3C-SiC in F-43m, B on Si's site next to a vacancy of C, 3C polytype, charge +1, C3v symmetry, local vibrational mode: the only one, mostly of atoms other than the defect's B, 2-fold degenerate, in a phonon gap | r2SCAN | kinetic energy fraction of the mode localised on the largest contributor of the 3 C neighbours at 1.64 Å from the defect B: 0.19 | squared amplitude of the normalized mass-weighted eigenvector on a C atom 1.64 Å from the defect B, 2nd largest of 3 such values: 0.18 | 3rd highest kinetic energy distribution (KED) fraction among the 3 carbon atoms 1.64 Å from the defect's boron: 0.14 | fraction of the mode's kinetic energy on a nearby C atom (larger contribution of 2 such atoms): 0.06 | fraction of the mode's kinetic energy on a nearby C atom (smaller contribution of 2 such atoms): 0.05 | mode kinetic energy fraction on the defect B: 0.05
HfO2 in Pca21, interstitial H next to interstitial H, charge -2, C1 symmetry, local vibrational mode: the highest of 6 | r2SCAN | fraction of the mode's kinetic energy on the defect H atom that is closer to its nearest Hf: 0.95 | mode kinetic energy fraction on the defect H with the longer nearest-neighbor H–Hf distance: 0.04
zincblende InP, P-on-In antisite defect paired with Mg substituting for In, charge 0, C1 symmetry, local vibrational mode: the 10th highest of 12 found about its light atoms, in a phonon gap | r2SCAN (remark: further local modes may be missing) | mode kinetic energy fraction on the defect Mg: 0.22 | fraction of the mode's kinetic energy on one P atom 2.25 Å from the defect P atom: 0.12 | fraction of the mode's kinetic energy on a P atom 2.51 Å from the defect's Mg atom: 0.09 | mode kinetic energy fraction on the defect P: 0.08 | fraction of the mode's kinetic energy on a nearby In atom (largest contribution among 3 such atoms): 0.07 | normalized kinetic energy distribution (KED) weight of the In atom contributing 2nd most to the mode out of 3 nearby: 0.07
ordered Hf$_{0.5}$Zr$_{0.5}$O$_{2}$ in Pc, N substituting for O paired with Mg substituting for Hf, polar orthorhombic phase, Hf and Zr in alternate (001) planes, charge +3, at a 3-fold site of O, C1 symmetry, local vibrational mode: the highest of 3 | r2SCAN | mode kinetic energy fraction on the defect N: 0.55 | fraction of the mode's kinetic energy on one O atom 1.26 Å from the defect N atom: 0.24 | fraction of the mode's kinetic energy on one O atom 1.27 Å from the defect N atom: 0.20